DFT results

GeCO₄ [C2], at 7.5 GPa | HSE06 | calculated band gap 5.29 eV
Lu₄Ag₂LiCuS₈ [Cm], -1.5% biaxial strain in the (001) plane | PBEsol | calculated band gap 1.77 eV
ZrSi₅N₈ [R3̄m] | HSE06@PBE | calculated band gap 3.06 eV
CdS [P63mc] | HSE06 | calculated band gap 2.22 eV [expt.: CdS (sphalerite, F-43m): band gap 2.42 eV (298 K)]
Ge₃SeTe₂ [C2/m], at 2 GPa | HSE03 | calculated band gap 0.30 eV
MnTe [Fm3̄m], spins ferromagnetic | PW91 | calculated band gap 0.00 eV [expt.: MnTe (NiAs type, P63/mmc): band gap 1.3 eV]
Mg2PCl [R3m] | GW (G0W0 from PBE) | calculated band gap 1.12 eV
SrCaHfSnO₆ [I4̄] | PBEsol | calculated band gap 4.12 eV